formula, symmetry, system, functional, surface energy σ [J m⁻²]
Rh5Si3, Pbam, (110) surface, DFT (PBEsol), 2.23
CsSbP2S6, P3, (11-21) surface, r2SCAN+rVV10, 0.24
BeGa2SnAs4, I-42m, (116) surface, r2SCAN meta-GGA, 0.89
InZn2Ti, P4/mmm, (110) surface, r2SCAN meta-GGA, 1.41
Na2AlTaO5, Cc, (010) surface, r2SCAN meta-GGA, 1.33
Rh3NiNd2Ge4, P-4m2, "(102) surface, non-spin-polarized", r2SCAN meta-GGA, 1.36
YRu3B2, P6/mmm, (21-31) surface, r2SCAN+rVV10, 2.68
CuRb3O2F2, Immm, (103) surface, r2SCAN+rVV10, 0.39
ordered Mg0.5Cd0.5SiAs2, I-4, (101) surface, r2SCAN meta-GGA, 0.83
chromium mononitride, P-6m2, (20-21) surface, r2SCAN meta-GGA, 1.56
Ga2Ca2O5, Ima2, (211) surface, r2SCAN meta-GGA, 1.39
MoRuP2, P63/mmc, (10-10) surface, r2SCAN meta-GGA, 1.80
SnMgSbAs, I212121, (001) surface, r2SCAN meta-GGA, 0.55
Cs4VSe4, P42/nmc, (100) surface, r2SCAN meta-GGA, 0.18
ordered Mg0.5Cd0.5Te0.75Se0.25, C2, (30-1) surface, r2SCAN+rVV10, 0.45
barium zirconium silicate, P-6c2, (10-12) surface, r2SCAN meta-GGA, 1.37